{"formula": "HfSnSe2Te2", "sg": "No. 164", "case": "neutral Te antisite on the Sn site (Te_Sn), 24-atom supercell, elemental reference states", "xc": "rev-vdW-DF2", "remark": "doubtful: it includes the strain energy of another functional's geometry", "formation enthalpy [eV]": 1.04}
{"formula": "BaRhZn2 intermetallic", "sg": "No. 160", "case": "(11-20) surface, 6.5 Å thick layer", "xc": "SG4", "remark": "doubtful: it includes the strain energy of another functional's geometry", "specific surface energy [J/m²]": 0.90}
{"formula": "InGaSTe", "sg": "No. 6", "case": "neutral S vacancy (V_S) (next to 1 Ga and 2 In), supercell size: 32 atoms", "xc": "HSE06", "calculated widest gap in the density of states around EF [eV]": 0.853, "calculated gap between the highest occupied and lowest unoccupied levels [eV]": 0.853}
{"formula": "Mg4La2PtAg intermetallic", "sg": "No. 38", "case": "(110) surface, 3.9 Å thick layer", "xc": "HSE06", "density of states N(E) averaged over approximately EF ± 0.2 eV [states/eV per atom]": 0.704}
{"formula": "Sr2SbSnP", "sg": "P21/m", "case": "(010) surface, 17.6 Å film", "xc": "PBEsol", "calculated lowest direct bandgap [eV]": 0.469}
{"formula": "Sr3Cu2Ge3 (strontium copper germanide)", "sg": "No. 63", "case": "(001) surface, 7.9 Å thick layer", "xc": "r2SCAN", "specific surface energy [J/m²]": 1.00}
{"formula": "YSc2S3", "sg": "P-3m1", "case": "neutral H interstitial, 24-atom cell, from the pure elements", "xc": "HSE06", "remark": "doubtful: it includes the strain energy of another functional's geometry", "formation enthalpy [eV]": 0.23}
{"formula": "cubic perovskite SrFeO3", "sg": "Pm-3m", "case": "Sc substituting for Sr, 1 in 7", "xc": "HISS", "net spin magnetization integrated over the cell [Bohr magnetons]": 29, "largest local magnetic moment (spin contribution) [Bohr magnetons]": 3.766}
{"formula": "Zr4AuAs (zirconium gold arsenide)", "sg": "No. 124", "case": "(101) surface, 8.4 Å thick layer", "xc": "r2SCAN+SOC", "workfunction [eV]": 3.63}
{"formula": "Ti3Zn2Ga", "sg": "P4/mmm", "case": "(101) surface, 8.1 Å film", "xc": "v2-sregTM", "density of states N(E) averaged over approximately EF ± 0.2 eV [states/eV per atom]": 1.347}
{"formula": "Ag3Al7 intermetallic", "sg": "No. 12", "xc": "HSEsol", "density of states N(E) averaged over approximately EF ± 0.2 eV [states/eV per atom]": 0.266}
{"formula": "CdHg4SeTe4", "sg": "Imm2", "xc": "PET-OMAD-S (machine-learned potential)", "cell volume per atom [Å³ per atom]": 33.4}
{"formula": "Hf3ZrNb2N6", "sg": "P-6m2", "case": "neutral Hf-on-Zr antisite, 48-atom cell, from the pure elements", "xc": "r2SCAN", "formation enthalpy [eV]": 0.14}
{"formula": "Ba3Zr2PbO9", "sg": "P-3m1", "case": "Bi substituting for Zr, 1 in 6", "xc": "r2SCAN", "ΔE_sub [eV]": 8.75}
{"formula": "BaMgPF", "sg": "No. 129", "case": "neutral P vacancy (V_P), supercell size: 64 atoms", "xc": "r2SCAN+D3(BJ)", "remark": "doubtful: the moment doesn't fit the electron count, so bands are partly filled on this k-mesh", "calculated widest gap in the density of states around EF [eV]": 1.470, "calculated gap between the highest occupied and lowest unoccupied levels [eV]": 0.000}
{"formula": "BaMo2F8 (barium molybdenum fluoride)", "sg": "No. 71", "case": "(010) surface, 4.2 Å thick layer", "xc": "HSEsol", "remark": "not the ground state", "calculated band gap [eV]": 3.37}